Q: What does r²SCAN+SOC give for TaNbWRu (110) (F-43m, cubic) (6.7 Å thin film)?
A: The work function is 4.65 eV.

Task: estimate the DFT (PBEsol) result for HfZrCSb (11-20) (P-3m1, trigonal) (8.5 Å thin film).
Answer: work function 4.00 eV

Q: What does r2SCAN meta-GGA give for Ru4FeAl5 (110) (P4/mmm, tetragonal) (6.3 Å thin film) (remark: doubtful)?
A: The work function is 4.79 eV.

Task: estimate the HSE12s result for MgIrRhAl (110) (F-43m, cubic) (4.3 Å thin film).
Answer: work function 4.40 eV